At the r2SCAN+DMFT at 600 K with a fixed double counting level, orthorhombic MnFe14Ge [Cmmm, no. 65] shows a relative change in resistivity for a tenfold reduction in the assumed scattering rate of 7 %, a paramagnetic-state power factor at 600 K from dynamical mean-field theory of 0.0 μW/(cm K²) and an electronic thermal conductivity κe in the paramagnetic state at 600 K from DMFT of 15.4 W/(m·K).
At the r2SCAN+DMFT at 600 K with a fixed double counting level, Fe5Si3 [P63/mcm] shows a relative change in resistivity for a tenfold reduction in the assumed scattering rate of 13 % and an electronic thermal conductivity κe in the paramagnetic state at 600 K from DMFT of 7.4 W/(m·K).
According to r2SCAN+DMFT at 600 K with J = 0.6 eV and a fixed double counting, tetragonal Fe4Pd5 [I4/mmm, no. 139] (j: 0.6, double counting: fixed, bands: r2scan, kelvin: 600) has a relative change in resistivity for a tenfold reduction in the assumed scattering rate of 5 %, a paramagnetic-state power factor at 600 K from dynamical mean-field theory of 0.3 μW/(cm K²) and an electronic thermal conductivity κe in the paramagnetic state at 600 K from DMFT of 16.3 W/(m·K).
At the r2SCAN+DMFT at 600 K with a fixed double counting level, cubic Mn2VGa [Fm-3m, no. 225] shows a relative change in resistivity for a tenfold reduction in the assumed scattering rate of 15 % and an electronic thermal conductivity κe in the paramagnetic state at 600 K from DMFT of 7.0 W/(m·K).
At the r2SCAN+DMFT at 600 K with a fixed double counting level, tetragonal MnFe3Al4 [P4/mmm, no. 123] shows a relative change in resistivity for a tenfold reduction in the assumed scattering rate of 15 %, a paramagnetic-state power factor at 600 K from dynamical mean-field theory of 0.1 μW/(cm K²) and a DMFT-calculated κel at 600 K of 13.7 W/(m·K).
At the r2SCAN+DMFT at 600 K with a fixed double counting level, tetragonal Mn5Ga2Si [I4/mmm, no. 139] shows a relative change in resistivity for a tenfold reduction in the assumed scattering rate of 3 %, a paramagnetic-state power factor at 600 K from dynamical mean-field theory of 0.0 μW/(cm K²) and an electronic thermal conductivity κe in the paramagnetic state at 600 K from DMFT of 9.2 W/(m·K).
According to r2SCAN+DMFT at 600 K with a fixed double counting, Mn5Co6Si [Immm] has a relative change in resistivity for a tenfold reduction in the assumed scattering rate of 3 %, a paramagnetic-state power factor at 600 K from dynamical mean-field theory of 2.7 μW/(cm K²) and an electronic thermal conductivity κe in the paramagnetic state at 600 K from DMFT of 9.9 W/(m·K).
According to r2SCAN+DMFT at 600 K with a fixed double counting, cubic Fe10GaB3 [Fm-3m, no. 225] has a relative change in resistivity for a tenfold reduction in the assumed scattering rate of 8 % and an electronic thermal conductivity κe in the paramagnetic state at 600 K from DMFT of 14.9 W/(m·K).
At the r2SCAN+DMFT at 600 K with a fixed double counting level, hexagonal Fe7C3 [P6_3mc, no. 186] shows a relative change in resistivity for a tenfold reduction in the assumed scattering rate of 9 % and an electronic thermal conductivity κe in the paramagnetic state at 600 K from DMFT of 15.2 W/(m·K).
At the r2SCAN+DMFT at 600 K with a fixed double counting level, orthorhombic Mn2Co3Si [Cmmm, no. 65] shows a relative change in resistivity for a tenfold reduction in the assumed scattering rate of 12 %, a paramagnetic-state power factor at 600 K from dynamical mean-field theory of 0.0 μW/(cm K²) and an electronic thermal conductivity κe in the paramagnetic state at 600 K from DMFT of 8.6 W/(m·K).
According to r2SCAN+DMFT at 600 K with a fixed double counting, tetragonal CaDy3Mn4Si4 [P4mm, no. 99] has a relative change in resistivity for a tenfold reduction in the assumed scattering rate of 3 %, a paramagnetic-state power factor at 600 K from dynamical mean-field theory of 0.1 μW/(cm K²) and an electronic thermal conductivity κe in the paramagnetic state at 600 K from DMFT of 5.7 W/(m·K).
At the r2SCAN+DMFT at 600 K with a fixed double counting level, tetragonal Fe3Co4Al [P4/mmm, no. 123] shows a relative change in resistivity for a tenfold reduction in the assumed scattering rate of 7 %, a paramagnetic-state power factor at 600 K from dynamical mean-field theory of 0.7 μW/(cm K²) and a DMFT-calculated κel at 600 K of 11.4 W/(m·K).